Within DFT (PBEsol), a Ti$_{5}$B$_{4}$S$_{3}$(0001) slab in #187 is found to have a workfunction of 5.19 eV.

Within r2SCAN meta-GGA, a Co$_{2}$Be(312) slab in #140 is found to have a workfunction of 4.56 eV.

Within r2SCAN+rVV10, a ZnSn$_{2}$Sb$_{2}$(112) slab in #141 is found to have a workfunction of 4.83 eV.

Within r2SCAN meta-GGA, a CsPt$_{2}$In(100) slab in #15 is found to have a workfunction of 1.91 eV.

an epsilon-niobium nitride(10$\bar{1}$1) slab was studied in r2SCAN meta-GGA, where its workfunction equals 3.95 eV. As measured, NbN (phase not stated) has a work function of 3.92 eV.

Within r2SCAN meta-GGA, a ScNi$_{4}$P$_{2}$(201) slab in #136 (no spin) is found to have a workfunction of 4.44 eV.

Within r2SCAN+D4, a Li$_{2}$CdGe(331) slab in #225 is found to have a workfunction of 3.59 eV.

Within r2SCAN meta-GGA, the (312) surface of Nb6NiAl in Pm-3 is found to have a workfunction of 3.78 eV.

Within r2SCAN+rVV10, a CrNb$_{2}$Se$_{4}$(20$\bar{1}$) slab in #12 is found to have a workfunction of 4.74 eV.

Within r2SCAN meta-GGA, a HfMn$_{2}$B$_{4}$(110) slab in #71 is found to have a workfunction of 4.26 eV.

a Ti$_{2}$Si(201) slab in #140 was studied in r2SCAN meta-GGA, where its workfunction equals 3.66 eV.

The (310) surface of Ho2In3 in P4/m was studied in r2SCAN meta-GGA, where its workfunction equals 3.56 eV.

Within r2SCAN meta-GGA, a Nb$_{3}$C$_{2}$(102) slab in #70 is found to have a workfunction of 3.61 eV.

The (211) surface of Fe3Si in Pm-3n was studied in r2SCAN meta-GGA, where its workfunction equals 4.28 eV.

The (11-1) surface of Pd2Pt2In in C2/c was studied in r2SCAN meta-GGA, where its workfunction equals 4.79 eV.

Within r2SCAN meta-GGA, a Mn$_{2}$CoSi(112) slab in #129 is found to have a workfunction of 4.50 eV.

Within DFT (PBEsol), a NbNiAs(111) slab in #62 (no spin) is found to have a workfunction of 4.29 eV.

Within r2SCAN meta-GGA, a Fe$_{6}$CoPt$_{2}$(103) slab in #139 is found to have a workfunction of 4.16 eV.

Within r2SCAN meta-GGA, the (101) surface of Nb2N3 in Pnma is found to have a workfunction of 5.13 eV.

Within r2SCAN meta-GGA, a Fe$_{3}$Co$_{4}$(11$\bar{2}$0) slab in #148 is found to have a workfunction of 4.51 eV.

an Y$_{2}$Mn$_{3}$Ni(10$\bar{1}$1) slab in #166 was studied in r2SCAN meta-GGA, where its workfunction equals 2.84 eV.

Within r2SCAN meta-GGA, an Y$_{2}$BiSe(10$\bar{1}$6) slab in #194 is found to have a workfunction of 3.05 eV.

Within r2SCAN meta-GGA, the (001) surface of MnPt4Ag in P4/mmm is found to have a workfunction of 4.17 eV.

Within r2SCAN meta-GGA, the (100) surface of FeGa in P4/mmm is found to have a workfunction of 4.05 eV.